AlB2-type vanadium diboride, +4.5% shear strain between [0001] and [1-100]
functional: r2SCAN meta-GGA
average DOS within approximately ±0.2 eV of the Fermi level: 0.382 states/eV per atom
mean carrier speed at the Fermi energy: 5.095 10⁵ m/s
ΔE vs. the undeformed cell: 11.33 meV/atom
shear stress τ: 10.54 GPa

Al3Bi3Cs2H3K (R3, No. 146)
functional: r2SCAN meta-GGA
average electron effective mass: 0.08 m_0